First-principles data

Calculations on La4S2TeSeH4 (C2/m) with r²SCAN yield a shortest distance from La to its first shell of neighbours of 2.357 Å and a longest distance from La to its first shell of neighbours of 2.410 Å.

With HSE06, we obtain for LaBrClI (Pm) a shortest distance from La to its first shell of neighbours of 2.944 Å and a longest distance from La to its first shell of neighbours of 3.539 Å.